| Compound | Symmetry | Method | Electronic DOS in a window of about ±0.2 eV centered on the Fermi energy [states/eV per atom] | Average Fermi velocity [10⁵ m/s] |
|---|---|---|---|---|
| Ag₂Cu | I4/mmm | r2SCAN+D3(BJ) | 0.271 | 11.06 |